Computed values

r2SCAN meta-GGA predicts that AgLuSeTe in P2/m, No. 10 has a mean distance from the Lu site to its 8 nearest neighbours of 3.063 Å.

WC gives Bi5GeS5 in C2/m (remark: doubtful: it includes the strain energy of another functional's geometry) an energy of formation of -0.22 eV/atom.

DFT (PBEsol) gives In2O6SbSc in R3, No. 146 a mean electron mass of 0.69 m_e.

DFT (PBEsol) gives Tm2PdPtBi2 in P-4m2 a net moment of 0.52 μB/atom.

r2SCAN+SOC gives Cd3Ir2Sc3 in P-62m, No. 189 a calculated band gap of 0.00 eV.

rMS-RPBEl predicts that Al3MnSi2Zr3 in P-62m, No. 189 has an energy of formation of -0.59 eV/atom.

vdW-DF predicts that FeSe2Tl in C2/m, No. 12 (under uniaxial strain of -3% in the [010] direction) (remark: not the ground state; doubtful) has a calculated band gap of 0.00 eV. In the lab, unstrained FeSe2Tl (C2/m) shows a band gap of 0.68 eV (electrical conductivity vs temperature).

DFT (PBEsol) gives Mn2Ni3Zn in P-3m1, No. 164 a volume of 11.6 Å³/atom.

HSE06 hybrid DFT predicts that K2MoOCl5 in I4mm (-3% uniaxial strain along [100]) has a net moment of 0.11 μB/atom.

SevenNet-l3i5 (machine-learned potential) gives Sc2Te in P63mc, No. 186 a lowest optical phonon at the zone centre (negative if imaginary) of 54.24 cm⁻¹.

r2SCAN meta-GGA gives Ca3OSi in Imma, No. 74 (under uniaxial strain of -1% in the [010] direction) an energy relative to the unstrained cell of 0.923 meV/atom and a uniaxial stress, positive in tension of -1.305 GPa.

OFR2 gives Cd3Mg2STe4 in Cm (remark: doubtful) a hole mass (harmonic mean over directions) of 0.335 m_e.